DFT results

a-InGaZnO₄, O atom (bonded to 2 In, 1 Ga and 1 Zn; 3.11 Å from the defect) at an O vacancy (charge 0; the missing O was bonded to 3 In and 1 Ga; nearest metals Ga at 1.8 Å, In at 2.0 Å, In at 2.3 Å, In at 2.6 Å and Ga at 3.6 Å); DFT-r2SCAN (remark: not checked against measurements; a learned potential made the glass; it may ionize in a larger cell; with the core hole its sign may differ); O 1s XPS binding energy shift (initial-state approximation) referenced to the mean of all O sites in the defect-free film 0.37 eV; O 1s BE shift (initial state only, same atom, defective minus pristine) -0.01 eV
polar orthorhombic (Pca21) Hf0.5Zr0.5O2 with Ca on 6.25% of the cation sites and compensating vacancies on 3.12% of the O sites, (111) film at -2% biaxial strain, one quasi-random Hf15Zr15Ca2O62 cell, single domain, axis 1 the long one and 3 along the polarization as counted from fluorite; DFT (LDA) (remark: not checked against measurements); stiffness coefficient C11 404 GPa; stiffness coefficient C22 383 GPa; stiffness coefficient C33 379 GPa; stiffness coefficient C23 137 GPa; stiffness coefficient C13 155 GPa; stiffness coefficient C12 186 GPa
clean copper (111) surface, tetrakis(dimethylamido)hafnium adsorbed on a full inhibitor layer of butyl(dimethylamino)dimethylsilane (bound by SiMe2(nBu)(NMe2) → SiC8H20N* + ½ H2; 1.3 per nm²), lateral cell area: 1.48 nm²; transition-state theory on r2SCAN+rVV10 (remark: not checked against measurements; with estimated vibrations); Arrhenius E_des for intact molecular desorption at 250 °C 0.77 eV; log10 of the pre-exponential for desorption of the adsorbed molecule without reaction, in s⁻¹, at 250 °C 19.1; log10[k_des,mol (s⁻¹)] at 150 °C 9.9; log10[k_des,mol (s⁻¹)] at 250 °C 11.7; log10[k_des,mol (s⁻¹)] at 350 °C 12.8
rearranged form of bare β-Si3N4(0001), after replacing 2 N by 3 O at 2.0 places per nm², lateral cell area of 1.50 nm²; r2SCAN+rVV10 (remark: a rebuilt layer, which a real surface needn't reach); ⟨q_Bader⟩ before modification, surface Si sites taking up 1 added O 3.16 e; ⟨q_Bader⟩ after modification, surface Si coordinated by 1 added O 3.21 e; initial mean bond distance to back-bonded N neighbors, intact bonds, for surface Si that takes up 1 added O 1.752 Å; post-modification average Si–N back-bond distance (unbroken bonds) at surface Si sites with 1 added O 1.738 Å
the reaction CH3CH2OH* + F* → CH3CH2O* + HF* on Mo(110) precovered with 10.7 F per nm², 1.12 nm² cell; rev-vdW-DF2 (remark: not checked against measurements; the layer rearranges into a higher form than its reference, and a lower one may exist; an adsorbed state may be short-lived; the layer has a lower arrangement that the search missed); ΔE of reaction with adsorbates at infinite separation 0.09 eV
gaseous IrCl3(NH2), name: amidotrichloroiridium; ωB97M-V without VV10//ωB97X-D3(BJ); molecular dipole moment 3.46 D
osmium (P6₃/mmc, hexagonal), Ru on a lattice site (Ru_Os); DFT-r2SCAN (remark: not checked against measurements); solution energy of Ru relative to bulk Ru -0.03 eV
amorphous In-Ga-Zn-O (In:Ga:Zn = 1:1:4), Ga atom (bonded to 4 O; 3.70 Å from the defect) at an O vacancy holding one H (charge +1; as H on metal; the missing O was bonded to 1 In, 1 Ga and 1 Zn; nearest metals In at 1.8 Å, Zn at 2.5 Å, Ga at 2.6 Å, In at 3.2 Å and Zn at 3.4 Å); LAK on r2SCAN geometries (remark: such values missed their lab check; a learned potential made the glass); gallium-71 quadrupolar coupling C_Q 8.3 MHz